{"compound": "ClHNiO(010) surface", "space_group": "R3m, #160", "system": "8.1 Å thick layer", "method": "r²SCAN", "remark": "doubtful: the result may have an error that comes from the set-up or the analysis", "largest single-site spin moment (m_max) [μB]": 1.659}
{"compound": "alpha-molybdenum diboride", "space_group": "P6/mmm, #191", "method": "AM05", "density of electronic states g(E) within roughly 0.4 eV on either side of the Fermi level [states/eV per atom]": 0.486}
{"compound": "Hf2TaS2Se4", "space_group": "P3m1", "system": "neutral S vacancy (next to 3 Ta), 36-atom cell, from the pure elements", "method": "vdW-DF", "remark": "doubtful: it includes the strain energy of another functional's geometry", "formation enthalpy [eV]": 2.9}
{"compound": "CeInPd2", "space_group": "P6_3/mmc, #194", "method": "r²SCAN", "net magnetization [Bohr magnetons per atom]": 0.2}